Formula, Symmetry, System, Method, Remark, Electronic density of states near the Fermi level (within about 0.2 eV) [states/eV per atom]
ZnPt, -, "(001) film, about 7 Å thick", PBE, doubtful, 0.369
cubic ReTe2 (rhenium ditelluride), "Pa-3, No. 205", "(001) slab, d_slab = 9.8 Å", PBEsol, -, 0.584
D0a Cu3Al, -, -, PBEsol, -, 0.316
TaNb2CN2, Imm2, "(010) surface, 8.8 Å film", PBEsol, -, 0.408